DFT results

Crystal  Theory  Remark  Bond dissociation enthalpy at 298 K [kJ/mol]
gas-phase reaction LaCp2(NHMe) → LaCp2 + NHMe  ωB97M(2)//PBE0-D3(BJ)  not checked against measurements  362.6
gas-phase reaction TiCl3(NMe2) → TiCl3 + NMe2  r2SCAN-D4//PBE0-D3(BJ)  not checked against measurements  308.9